Computed values

r2SCAN predicts that KBa2HfTaO7 in P4/nmm has a ΔE_f of -3.25 eV atom⁻¹.
r2SCAN+U+rVV10 predicts that Na3Cu(NO3)4(0001) in No. 148 (differently terminated) (remark: may be polar) has a surface formation energy of 0.82 J/m^2.
r2SCAN+U+rVV10 gives Ba4Ti2O7(O2) in No. 123 a density of 5.83 g cm⁻³ and a signed distance to the hull of all other phases (positive above) of 31 meV atom⁻¹.
r2SCAN predicts that Ir2Ga3 in Immm (no spin) has a density of 13.89 g cm⁻³, a cohesive energy per atom of 4.93 eV atom⁻¹ and a DOS at E_F of 0.196 per eV per atom.
r2SCAN predicts that BaZnSi (barium zinc silicide) in No. 194 has a density of 4.75 g cm⁻³, a signed distance to the hull of all other phases (positive above) of -31 meV atom⁻¹, a cohesive energy per atom of 3.19 eV atom⁻¹ and a DOS at E_F of 0.20 per eV per atom.
HSE06 predicts that LuOF in R-3m has a calculated E_gap of 6.88 eV.
r2SCAN gives V2Re intermetallic in No. 164 a density of 11.73 g cm⁻³, a signed distance to the hull of all other phases (positive above) of 19 meV atom⁻¹, a cohesive energy per atom of 5.94 eV atom⁻¹ and a DOS at E_F of 0.54 per eV per atom.
DD-RSH-CAM with spin-orbit coupling gives CuHg2BS4 in I-4 a calculated DD-RSH-CAM minimum direct gap minus fundamental gap of 0.00 eV.
r2SCAN predicts that Be2SiS2Cl4 in No. 72 has a ΔE_f of -1.34 eV atom⁻¹.
r2SCAN predicts that a neutral zinc vacancy defect in Sc2AuZn intermetallic in No. 225 has a M_tot(with vacancy) − M_tot(pristine) of 0.00 Bohr magnetons.
r2SCAN predicts that the (010) surface of Tm3Bi13O24 in P1 has a surface formation energy of 0.47 J/m^2.
r2SCAN predicts that Ba2TeO5 in No. 62 has a modulus of elasticity in shear of 50 GPa and a modulus of elasticity of 126 GPa.
HSE06 gives BaBe2As2 (barium beryllium arsenide) in No. 139 a calculated smallest direct gap of 0.81 eV and a calculated electronic band gap E_g with SOC included of 0.56 eV.
HSE06 gives rock-salt PbSe in Fm-3m a calculated smallest direct gap of 0.78 eV and a density of 8.09 g cm⁻³. In experiments on it, the smallest direct gap is 0.29 eV (rocksalt, 300 K) and the density is 8.1 g/cm³ (clausthalite, 288 K).
r2SCAN+rVV10 predicts that a (010)-oriented surface of vanadium dioxide fluoride (VO2F) in No. 63 has a surface formation energy of 0.16 J/m^2.
r2SCAN gives Ta14Ni35Pd6Cu in Pm a ΔE_f of -0.32 eV atom⁻¹.
HSE06 gives zinc(II) sulfate (ZnSO4) in No. 33 a calculated E_gap of 6.28 eV.
r2SCAN+rVV10 predicts that CuTaW3Se2S6 in No. 186 has a bulk modulus of 77 GPa.
r2SCAN gives Sr2ZrSnO6 (strontium zirconium tin oxide) in No. 14 a cell volume per atom of 13.6 Å³ per atom.
r2SCAN predicts that HfTi2C2Sb2 in R-3m has a modulus of elasticity in shear of 30 GPa and a modulus of elasticity of 77 GPa.
r2SCAN gives Zr10Pb3B16 (zirconium lead boride) in No. 187 a density of 7.64 g cm⁻³, a signed distance to the hull of all other phases (positive above) of 32 meV atom⁻¹, a cohesive energy per atom of 6.57 eV atom⁻¹ and a DOS at E_F of 0.21 per eV per atom.
r2SCAN+rVV10, against HSE06's band edges gives a hydrogen interstitial in tetradymite (Bi2Te2S) in No. 166 a ΔE_form(H_i, q = +1) at the VBM of 1.00 eV.
PBEsol gives Ca12Si3O16(OH)4 in No. 81 a ΔE_f of -2.78 eV atom⁻¹.
HSE06 predicts that TlCl3 in R-3c has a calculated smallest direct gap of 1.98 eV and a calculated electronic band gap E_g with SOC included of 1.97 eV.
r2SCAN+U predicts that CuNi12O6(OH)10F4 in No. 12 (remark: the magnetic order is undecided) has a net spin moment of 0.16 μB/atom.
HSE06 predicts that ZnO2 in Pa-3 has a ΔE_f of -0.78 eV atom⁻¹. In the lab, it shows a formation enthalpy of -300 kJ/mol.
r2SCAN predicts that Zr2N (zirconium nitride) in No. 227 has a net spin moment of 0.00 μB/atom.
r2SCAN predicts that a (100)-oriented surface of perrhenic anhydride (Re2O7) in No. 36 has an ionization potential of 9.18 eV.
r2SCAN gives Li2LaInSe4 in I-42m a cell volume per atom of 24.2 Å³ per atom.
r2SCAN predicts that Pt13Ag13B (platinum silver boride) in No. 146 has a density of 15.30 g cm⁻³, a signed distance to the hull of all other phases (positive above) of 41 meV atom⁻¹, a cohesive energy per atom of 4.40 eV atom⁻¹ and a DOS at E_F of 0.41 per eV per atom.
HSE06 predicts that AgBi12Ga11O48 (silver bismuth gallium oxide) in No. 12 (spin polarisation off) has a calculated E_gap of 0.42 eV.
r2SCAN+rVV10 predicts that Ir2SnSi2 (iridium tin silicide) in No. 139 has a cell volume per atom of 16.5 Å³ per atom.